{"compound": "AlNbC2", "space_group": "P3m1", "method": "PET-OMat-S (machine-learned potential)", "enthalpy of formation [eV/atom]": 0.1}
{"compound": "Si₈C₃Ge₅", "space_group": "Cm, No. 8", "method": "PBEsol", "enthalpy of formation [eV/atom]": 0.3}
{"compound": "K₂GeBr₆", "space_group": "P4/mnc, No. 128", "method": "PBE", "enthalpy of formation [eV/atom]": -1.2}
{"compound": "NiSnSe", "space_group": "P2₁3, No. 198", "method": "vdW-DF-cx", "remark": "doubtful: it includes the strain energy of another functional's geometry", "enthalpy of formation [eV/atom]": -0.3}